According to B3LYP-D4/C-PCM with 12 explicit outer waters, aqueous [Fe(C2HO4)(H2O)4]⁺ (octahedral, quintet, ligand bound by 2 carboxyl O, protonated at carboxyl O; ligand, in any protonation state: oxalate) has an average Fe–O(carboxyl) bond length of 2.178 Å, a mean Fe–O(water) bond distance of 2.150 Å, a n_HB donated to outer-shell waters of 9 and a hydrogen-bond number N_HB (donor: outer waters, acceptor: solute) of 5.